First-principles data

A Eu atom occupying a Ba lattice site (10-fold site) in BaHBr₂ [P2/m] (1 in every 8 substituted) was studied in B3PW91 (remark: doubtful), where its theoretical largest spacing between adjacent energy levels near the Fermi level equals 3.803 eV.
the (1 1 0) Au₄Ag surface [C2/m] (d_slab = 3.4 Å) was studied in EAM (force field) (remark: doubtful), where its E_surf equals 1.34 J/m².
Y₃MnAl₃Ge₂ [P6̄2m] was studied in PBEsol+DMFT (remark: not the ground state), where its highest long-lived on-site d-electron moment in the paramagnetic (PM) phase equals 2.329 μ_B and its largest unscreened (instantaneous) d-shell local moment equals 2.813 μ_B.
the (0 1 0) NbPtGe surface [Pnma] (d_slab = 5.9 Å) was studied in hybrid DFT (HSE06) (remark: doubtful: it includes the strain energy of another functional's geometry), where its E_surf equals 2.10 J/m².